Computed values

## ordered Sn₀.₅Ge₀.₂₅Si₀.₂₅ in #160, (112̄0)-oriented surface, 8.6 Å film, hydrogen-capped
RPBE results
surface energy referenced to the bulk and molecular H₂: 0.234 J m-2

## karrooite (MgTi₂O₅) in #63, (001)-oriented surface, 10.1 Å film
GGA-PBE results
electron affinity χ: 3.9 eV

## Pb1 S2 Zn1 in #160, As dopant on a S site (3-fold site), 1 in 14
optB88-vdW results
remark: doubtful
total magnetic moment per cell: 0.481 Bohr magnetons
maximum site-projected spin moment: 0.262 Bohr magnetons

## Mg3Sc in P63/mmc
PET-MAD-S 1.6 (machine-learned potential) results
mixing enthalpy (reference states: Sc and Mg, both in space group P63/mmc): -33.67 meV atom⁻¹

## W2Ag in Fmmm
MACE-MPA-0 (machine-learned potential) results
formation energy: 0.4 eV per atom

## ordered InSe₀.₅S₀.₅ in #187, Cd dopant on an In site (next to 1 In and 3 Se), 1 in 16
HSE results
remark: doubtful
calculated widest band gap in the vicinity of the Fermi level: 0.886 eV
total magnetic moment per cell: 0.500 Bohr magnetons
maximum site-projected spin moment: 0.073 Bohr magnetons

## Ge1 O12 Si4 Sn1 in #5
SevenNet-0 (machine-learned potential) results
compression modulus: 31 GPa

## bcc Li, (110)-oriented surface, 14.6 Å film
BLYP results
E_vac − EF: 2.7 eV
measured: Li (Im-3m): work function = 2.87 eV

## Mo, (111) film, about 13 Å thick, with Nb for the outermost Mo
WC results
near-Fermi-level density of states (DOS, window half-width ≈ 0.2 eV): 0.943 states/eV per atom

## NbC, (001) film, about 9 Å thick, with Hf for the outermost Nb
r²SCAN results
E_vac − EF: 3.5 eV

## WGeSi in I4mm, (110) surface, 9.2 Å film
rev-vdW-DF2 results
E_vac − EF: 4.7 eV

## Pt1 S4 Sn1 in #164, I dopant on a S site (next to 3 Pt), 1 in 16
DFT-LDA results
remark: doubtful: it includes the strain energy of another functional's geometry
substitution energy: 0.9 eV

## ordered GaP₀.₇₅As₀.₂₅ in #115
GGA-PBE results
calculated widest band gap in the vicinity of the Fermi level: 1.391 eV
calculated HOMO-LUMO gap: 1.391 eV
measured: GaP0.75As0.25 (alloy, F-43m): band gap = 2.12 eV (300 K, indirect, single-crystal epitaxial film, optical measurement)

## Mo3SnS8 in P-6m2, neutral Mo vacancy (site 1 of 2), 36-atom cell
r2SCAN+D3(BJ) results
near-Fermi-level density of states (DOS, window half-width ≈ 0.4 eV): 0.097 states/eV per atom

## Ca1 Cl1 F1 in #194, (112̄0)-oriented surface, 3.9 Å film
r2SCAN+rVV10 results
ionization energy: 8.4 eV

## orthorhombic tridymite (SiO₂) in #20, (110)-oriented surface, 4.4 Å film
HSE06@PBE results
ionization energy: 9.7 eV
measured: SiO2 (amorphous): ionisation energy = 9.4 eV